## the reaction CH3CH2CH2CH2* → CH3CH2CH2CH* + H* on Sc/Si-terminated ScSi(010) (axes c < a < b)
r2SCAN+rVV10//rev-vdW-DF2 results
remark: not checked against measurements
reaction energy (each species adsorbed separately): 0.77 eV

## freestanding HfO$_{2}$ membrane with (001) faces and 6 cation layers, derived from the monoclinic P21/c polymorph, 2×1 cell, bare, doped with 2 In for Hf and 1 O vacancy per 53 Å² cell, dopants in the middle layers
LDA on r2SCAN+rVV10 geometries results
remark: not checked against measurements
solution energy (taking up bixbyite In2O3 and giving off monoclinic HfO2): 1.043 eV per In
magnitude of the change on doping in the vacuum-level step: 0.47 eV

## Si–Ge bond oxidation reaction between Si(GeH$_{3}$)$_{2}$(OH)-GeH$_{3}$ (cluster representation of SiGe) and the aqueous H$_{2}$O$_{2}$/HCl system, 3 further explicit waters, etchant at 1 mol/L, its parts already together, multistep oxidation
r2SCAN-D4/SMD//B3LYP-D4 results
remark: this method missed its lab check; the change with temperature is unreliable; a structure keeps a stray imaginary mode; ωB97M-V's barriers for Ge and SiGe are far above those from measured etch rates
log10 of the Eyring rate per bond in s⁻¹ (80 °C, 1 mol/L of preassociated etchant): 0.1

## ZrSiO4 in I41/amd, P on Si's site next to a vacancy of Zr, charge 0, spin 1/2, about C1 symmetry, nucleus: Si with 4 O at 1.60 to 1.70 Å, 1.7 Å from the atom with the most spin
PBEsol on HSE06 geometries results
remark: this charge is never the stable one; the isotropic part lacks core polarization
isotropic ²⁹Si hyperfine coupling a: 29.0 MHz
axial ²⁹Si hyperfine coupling b (A∥ = a + 2b): -0.70 MHz

## β-Si3N4(0001) with 6.0 NH2 and 6.0 NH per nm², band of the antisymmetric N-H stretch of NH2 bonded to Hf (one mode per cell) at the reacting site before the step N-Hf(NH2)(NMe2)2* + NH3 → N-Hf(NH2)2(NMe2)* + HNMe2 (earlier: Hf(NMe2)4 binds at N-H and loses NMe2 as HNMe2, then NH3 replaces the grafted group's NMe2 with NH2, releasing HNMe2), 1.5 nm² cell
DFT (PBEsol) results
remark: not checked against measurements; rough, from few k-points
infrared intensity (per cell, summed over both in-plane directions): 0.2 km/mol

## precursor complex in the gas-phase ligand metathesis of Ta(CH$_{3}$)$_{2}$Br$_{3}$ with Al(CH$_{3}$)$_{3}$ giving Ta(CH$_{3}$)$_{3}$Br$_{2}$ and Al(CH$_{3}$)$_{2}$Br, singlet
PBE0-D3(BJ)//ωB97X-D3(BJ) results
remark: not checked against measurements
enthalpy at 298 K relative to the separated reactants: -32.3 kJ/mol

## a-InGaO (In:Ga = 1:2), O atom (bonded to 3 In and 1 Ga; to 2 In and 1 Ga without the defect; 2.75 Å from the defect) at interstitial H (charge -1; as H on metal; nearest metals Ga at 1.7 Å, In at 1.9 Å, Ga at 3.0 Å, Ga at 3.3 Å and In at 3.3 Å)
DFT (r2SCAN) results
remark: such values missed their lab check; a learned potential made the glass; usually not the lowest form at this charge; the sign means little, as η is near 1
quadrupole coupling C_Q of ¹⁷O: 5.05 MHz
field-gradient asymmetry η: 0.95

## reaction Cu(P(CH3)3)Cp(g) + 1/2 H2(g) → Cu(s) + CpH(g) + P(CH3)3(g)
CCSD(T) with measured sublimation enthalpies results
reaction enthalpy at 298 K: 0.26 eV

## a-InGaZnO$_{4}$, reaction In-O + H2 → In-H + H-O of one molecule with one In-O bond, at one 2.19 Å bond picked as typical, with the attacked In bonded to 6 O, and the leaving O to 4 In at angles of 108°, 112° and 139° to the bond
PBE0-D3(BJ) on r2SCAN+rVV10 geometries results
remark: the same calculation in r2SCAN+rVV10 missed its lab check on reaction energies; a learned potential made the glass; other bonds change too; the search is unsure in glasses with a metal; reducing the cations instead may be far more favourable
reaction energy (from the free gas and the empty glass, negative if favourable): 1.14 eV

## bare NiSi (010) substrate (Pnma axes, b < a, c), surface Ni atom (bonded to 4 Si, and to O of the adsorbate; 0.2 Å above the adsorbate-free surface's top heavy atom) beside intact adsorbed Ti(OiPr)4, coverage 0.44 per nm²
r2SCAN on r2SCAN+rVV10 geometries results
remark: the thin slab distorts; the surface is metastable, as it has a lower form; partly dissociated, with a bond stretched by over 18%
Bader charge of Ni (ground state): -0.31 e
Bader charge of Ni (with the core hole, counting its charge): 0.04 e

## baddeleyite-type HfO$_{2}$, W-for-Hf substitution complexed with a La-for-Hf substitution, in its lowest form at each charge
DFT (r2SCAN) results
remark: not checked against measurements
transition level above valence band (0/-1): 3.05 eV
pressure coefficient of the transition level's height above the valence band (0/-1): 26 meV/GPa
pressure coefficient of the transition level's depth below the conduction band (0/-1): -20 meV/GPa

## interphase-boundary diffusion of Ru along coincidence-matched Rh(111)/β-Si$_{3}$N$_{4}$(0001), matched at 25:3 surface cells, rotated by 30°, Si3N4 strained by 2% and 2%
DFT (PBEsol) results
remark: the same calculation in r2SCAN missed its lab check; an idealized interface
migration barrier of the pair of substitutional Ru and a vacancy on Rh sites (along [-101]): 2.60 eV
migration barrier of the pair of substitutional Ru and a vacancy on Rh sites (along [1-21]): 2.60 eV
migration barrier of the Ru interstitial or interstitialcy (along [-101]): 2.84 eV
migration barrier of the Ru interstitial or interstitialcy (along [1-21]): 2.84 eV

## dication [In(CN)(H$_{2}$O)$_{5}$]²⁺ in water, octahedral, singlet, ligand bound by 1 C; ligand, in any protonation state: cyanide
B3LYP-D4/C-PCM with 12 explicit outer waters results
mean bond length from In to the ligand's C: 2.218 Å
mean bond length from In to water: 2.225 Å
number of hydrogen bonds donated to the outer waters: 9
number of hydrogen bonds accepted from the outer waters: 2

## single Ir adatom at a B-type step on Ir(111) with Ni in every other edge site
RPBE results
remark: the same calculation in r2SCAN+rVV10 missed its lab check on barriers; the adatom is metastable, as it's lower once it enters or rearranges the surface; the added element's arrangement is assumed
Ehrlich-Schwoebel barrier by exchange (descent saddle less terrace saddle): -0.189 eV

## HfN in No. 225, solute Y atoms, rich limits set by the pure elements or spontaneous vacancies, ignoring other compounds
optB86b-vdW on r2SCAN geometries results
remark: the same calculation in r2SCAN missed its lab check
equilibrium activation energy of diffusion by Hf vacancies, from its most stable site (Hf-rich): 6.34 eV
equilibrium activation energy of diffusion by Hf vacancies, from its most stable site (N-rich): 4.68 eV

## amorphous In-Ga-Zn oxide (In:Ga:Zn = 3:1:1), Ga atom (neighbours O at 1.88, 1.93, 1.95, 1.95 and 1.98 Å; nearest metal Zn at 2.90 Å; 2.38 Å from the defect) at interstitial H (charge +1; as a hydroxyl; nearest metals Ga at 2.4 Å, In at 2.6 Å, Ga at 2.6 Å, In at 2.9 Å and In at 2.9 Å)
DFT (r2SCAN) results
remark: such values missed their lab check; a learned potential made the glass
quadrupole coupling C_Q of ⁷¹Ga: 16.1 MHz
field-gradient asymmetry η: 0.26

## gaseous SbH2(NEt2), name: (diethylamido)dihydridoantimony
ωB97M-V without VV10//ωB97X-D3(BJ) results
dipole moment: 0.71 D

## sapphire (Al$_{2}$O$_{3}$), Ca-for-Al substitution complexed with a C-for-Al substitution, charge 0
DFT (r2SCAN) results
remark: such values missed their lab check
initial-state O 1s binding-energy shift from the perfect crystal (one atom 0.9 Å from the defect's centre): 1.93 eV
initial-state O 1s binding-energy shift from the perfect crystal (one atom 1.9 Å from the defect's centre): 2.44 eV
initial-state O 1s binding-energy shift from the perfect crystal (one atom 2.2 Å from the defect's centre): -0.40 eV
initial-state O 1s binding-energy shift from the perfect crystal (one atom 2.4 Å from the defect's centre): -0.51 eV
initial-state O 1s binding-energy shift from the perfect crystal (one atom 2.7 Å from the defect's centre, the lower in value of 2 sorts there): -1.07 eV
initial-state O 1s binding-energy shift from the perfect crystal (one atom 2.7 Å from the defect's centre, the higher in value of 2 sorts there): 2.71 eV

## a-In–Ga–Zn–O with cation ratio In:Ga:Zn = 1:1:2, O atom (neighbours Zn at 1.96 Å (which has 4 O), Ga at 2.03 Å (5 O), In at 2.11 Å (6 O), In at 2.29 Å (5 O); 2.42 Å from the defect) at interstitial H (charge -1; as H on metal; nearest metals Ga at 1.7 Å, Zn at 2.2 Å, In at 2.2 Å, Zn at 2.8 Å and In at 3.1 Å)
DFT (r2SCAN) results
remark: such values missed their lab check; a learned potential made the glass; usually not the lowest form at this charge; the sign means little, as η is near 1
quadrupole coupling C_Q of ¹⁷O: 1.33 MHz
field-gradient asymmetry η: 0.89

## CdTe (F-43m) with Sb on 3.12% of the Te sites (4.5×10²⁰ cm⁻³), periodic array of neutral dopants, at the undoped r2SCAN+rVV10 lattice, no spin-orbit coupling
HSE06 on r2SCAN geometries results
remark: not checked against measurements
Fermi level below the valence band edge: 0.100 eV
Fermi level below the conduction band edge: 1.532 eV

## ordered In$_{0.25}$Al$_{0.75}$P in No. 215, Ni-for-In substitution, an ordered alloy
hybrid DFT (HSE06) results
remark: less sure for a partly filled d or f shell; a charge may not be stable; the host's gap may be too narrow; this method missed its lab check
transition level above valence band (-1/-2): 2.16 eV
transition level below conduction band (-1/-2): 0.24 eV

## freestanding ZnO thin film with (10-10) orientation and 6 cation layers derived from the wurtzite structure (P63mc), 2×1 cell, bare, doped with 1 Mg for Zn per 34 Å² cell, dopants in the second cation layer
one-shot HSE06 on r2SCAN+rVV10 orbitals and geometries results
remark: the same calculation in r2SCAN+rVV10 missed its lab check
segregation energy from the film's middle (negative if favorable): 0.006 eV per Mg

## V_C near the interface of SiO$_{2}$ on the polar faces of 4H-SiC, model 3, 3.2 Å into the 4H-SiC from interface 2, the C face, (000-1), of 4H-SiC against SiO2, at a site bonded to 4 Si, Fermi level at the VBM of 4H-SiC, against graphite
hybrid DFT (HSE06) results
remark: one site in one model; includes a wider rearrangement of the stack; involves a charge that breaks a bond of the interface's own; not checked against measurements
formation energy (charge 0): 4.22 eV

## amorphous In-Ga-Zn oxide (In:Ga:Zn = 3:2:1), O atom (bonded to 1 In and 2 Ga; 2.57 Å from the defect) at interstitial H (charge -1; as H on metal; nearest metals Ga at 1.7 Å, Zn at 1.7 Å, Ga at 2.4 Å, In at 2.9 Å and In at 2.9 Å)
LAK on r2SCAN geometries results
remark: such values missed their lab check; a learned potential made the glass; usually not the lowest form at this charge
quadrupole coupling C_Q of ¹⁷O: 3.83 MHz

## gaseous YH(NMe2)2, name: bis(dimethylamido)hydridoyttrium
ωB97X-D3(BJ) results
Y-H distance (center to ligand): 2.038 Å
Y-N distance (center to ligand): 2.129 Å
H-Y-N angle: 120 degrees
N-Y-N angle: 120 degrees

## zinc-blende GaP in No. 216, P vacancy, net spin 1 μB at charge +2 and 0 μB at charge +1
DFT (r2SCAN) results
remark: one charge is never the lowest (negative U); other motions may carry the capture; one charge would lose its carrier to a band; from an extrapolated curve; such barriers missed their lab check, and real ones can be far lower
Marcus capture barrier (electron capture at charge +2): 0.99 eV

## amorphous In-Ga-Zn oxide (In:Ga:Zn = 2:1:3), O atom (neighbours Zn at 1.98 Å (which has 4 O), Ga at 2.05 Å (4 O), In at 2.12 Å (6 O), Zn at 2.13 Å (5 O); 2.41 Å from the defect) at interstitial H (charge -1; as H on metal; nearest metals Ga at 1.6 Å, In at 1.9 Å, Zn at 2.7 Å, Zn at 3.0 Å and Ga at 3.2 Å)
LAK ΔSCF on r2SCAN geometries results
remark: not checked against measurements; a learned potential made the glass; usually not the lowest form at this charge; without the cell's charged background, about 0.2 eV higher per unit of positive charge
core-level O 1s binding-energy shift (relative to its element's mean in the defect-free film): -0.82 eV

## Os$_{2}$Al$_{3}$ in No. 139, freestanding (101) thin film (t = 3.09 nm), 51 atomic layers, both faces Al-terminated and cut 0.59 Å above the next Al layer
PBEsol on rescaled r2SCAN geometries results
remark: this method missed its lab check on elements' work functions
work function: 3.99 eV

## the Si vacancy on Si-terminated ThSi2-type LaSi2(101), top atoms shifted to the lowest form found in the cut's own cell
DFT (r2SCAN) results
remark: not checked against measurements; a lower path may exist; this form of the face wouldn't be stable in equilibrium
Vineyard attempt frequency (across [010]): 3.9 THz
magnitude of the saddle's imaginary frequency (across [010]): 2.4 THz

## short-circuited Pt(111)/wurtzite Al$_{0.67}$Sc$_{0.33}$N(0001)/Pt(111) capacitor, 8 cation planes thick, ordered alloy with zigzag chains of the rarer cation, fcc Pt strained to fit the film, abrupt single-domain model, with Ga in place of all the outermost cations at its top interface, polarized toward the top interface, planes counted from the interface that the polarization points away from
r2SCAN+rVV10 results
remark: not checked against measurements
mean cation Bader charge in cation plane 7: 2.24 e
mean cation Bader charge in cation plane 8: 1.46 e

## splitting of a free NbF$_{3}$Cl$_{2}$ molecule into neutral NbF$_{2}$Cl$_{2}$ and F fragments
CCSD(T)//ωB97X-D3(BJ) results
remark: not checked against measurements
bond dissociation energy at 0 K: 4.90 eV

## Si on Hf's site near the interface of HfO2/SiO2 on Si(001), 0.1 Å into the amorphous SiO2 from interface 3, the second interface of SiO2 with HfO2, at a site bonded to 7 O
hybrid DFT (HSE06) results
remark: one site in one model; shallow levels aren't counted; includes a wider rearrangement of the stack
stable charge across the gap of Si: 0.00 e